Simulation summary

r2SCAN meta-GGA predicts that an ordered alloy formed by replacing 1 out of every 8 Al atoms with Y in aluminum nitride AlN (#186) (wurtzite structure, neutral Al7YN8 cell of symmetry P3m1, in tension along [0001], other stresses relaxed) has a stored elastic energy at 13.8% elongation of 169.1 meV per atom and a stored elastic energy at 15% elongation of 148.1 meV per atom.
DFT-LDA predicts that wurtzite-type AlN with magnesium substituted on 8.33% and silicon on 8.33% of the cation sites ((0001) film at +3% biaxial strain, one quasi-random Al40Mg4Si4N48 cell) (remark: not checked against measurements) has a longitudinal sound velocity v_33^D of 9.96 km s⁻¹.
r2SCAN ΔSCF on HSE06 geometries gives an N atom (bonded to 3 Si at 1.68 to 1.72 Å; 3.7 Å into the amorphous Si2N2O from the interface) in a stack of Si2N2O film on the Si(001) substrate (remark: atoms' shifts narrowly missed their lab check; one small model of the interface) a N 1s BE shift (reference: mean peak position inside the amorphous Si2N2O film) of -0.62 eV.
RPBE//r2SCAN+rVV10 gives the reaction Si (adatom) + Ge (top layer) → Si (top layer) + Ge (adatom) (an adatom's exchange into the top layer) on clean Si(001)-(2×1) surface with Ge as the topmost atomic layer (2.36 nm² cell) (remark: not checked against measurements) a ΔE_rxn of -0.16 eV and a reaction energy to the product at the most stable site found of -0.32 eV.
PBEsol ΔSCF on r2SCAN+rVV10 geometries predicts that a B atom (in BClH2N; bonded to N and Cl, and to N of the surface) of the adsorbed product of the step N-BCl2* + NH3 → N-BCl(NH2)* + HCl (earlier: BCl3 binds at N-H and loses Cl as HCl) on (0001) surface of β-Si3N4 with NH2 and NH coverages of 6.0 and 6.0 nm⁻² (coverage 0.67 per nm²) (remark: its lab check passed, but had no case like this; the product may have lower forms) has a B 1s BE (vs. E_vac of the adsorbate-free surface, one-point calibration to experiment) of 195.20 eV.
r2SCAN meta-GGA gives Si_i in amorphous Ta2N (relaxed from the largest voids, mean over sites) (remark: this method missed its lab check; a learned potential made the glass; the glass settled further at some sites; single hops understate the barrier to diffusion) a minimum migration energy for one hop of 2.08 eV and a formation energy of the saddle-point configuration of the lowest-barrier hop, with μ_Si = E(bulk Si) of 1.69 eV.
r2SCAN+rVV10 predicts that the band of the antisymmetric Si-O stretch of O bonded to C and Si (mixed with the skeletal bend at Si bonded to C and three O; one mode per cell) at the reacting site after the step O-H* + SiPh(OMe)3 → O-SiPh(OMe)2* + MeOH on hydroxylated α-cristobalite SiO2(101) (single silanols, 4.9 OH/nm²) (1.6 nm² cell) (remark: such values missed their lab check in r2SCAN+rVV10; the product may have lower forms) has a harmonic normal-mode frequency of 807 cm-1.
r2SCAN + defect scattering theory gives substitutional zinc (Zn_Ag) in Ag (#225) a specific residual resistivity (dilute limit) of 0.659 μΩ cm per at.%.